First-principles data

Compound & System & Functional & Remark & Result \\
\hline
gas-phase dissociative electron attachment e⁻ + SeH(SiMe3) → Se(SiMe3) + H⁻ & - & PBE0-D3(BJ)//ωB97X-D3(BJ) & not checked against measurements & thermochemical threshold at 0 K 2.62 eV \\
a-InGaZnO$_4$ (cooling rate 270 K/ps) & Ga atom (bonded to 4 O; 3.87 Å from the defect) at an O vacancy holding one H (charge +1; as H on metal; the missing O was bonded to 1 In and 2 Ga; nearest metals Ga at 1.8 Å, Ga at 2.0 Å, In at 2.5 Å, In at 3.2 Å and Zn at 3.2 Å) & r²SCAN & not checked against measurements; a learned potential made the glass; includes a lasting rearrangement of the glass; without the cell's charged background, about 0.2 eV higher per unit of positive charge; with the core hole its sign may differ & ΔE$_B$(Ga 1s, initial state) with respect to the pristine-film Ga average 0.23 eV; initial-state chemical shift of the Ga 1s XPS binding energy from the same atom's defect-free value -0.17 eV \\